First-principles data

Mo5B6 [Cmmm]; r²SCAN; density 8.35 g/cm³; energy above competing phases 41 meV/atom; cohesive energy 6.40 eV/atom; states at Fermi level 0.39 per eV per atom